Crystal & Space group & System & Theory & Remark & Result \\
\hline
Hf2Sn2Te5S3 & P1 & - & PET-OMat-S (machine-learned potential) & doubtful: it includes the strain energy of another functional's geometry & ΔH_mix relative to HfSnS4 (C2/m) and HfSnTe4 (C2/m) 3.771 meV per atom \\
trigonal In3B3As2Sb4 & No. 156 & - & GGA-PBEsol & - & electronic DOS in a window of about ±0.4 eV centered on the Fermi energy 0.294 states/eV per atom \\
rhombohedral Hf2Cr3Mn & No. 166 & uniaxial [11-20] strain of +1.2% & HSE & - & lowest zone-center optical phonon frequency (negative if imaginary) 159.7 1/cm \\
rhombohedral Cd2Ni3Si & No. 166 & - & GGA-PBEsol & - & electronic DOS in a window of about ±0.2 eV centered on the Fermi energy 0.403 states/eV per atom \\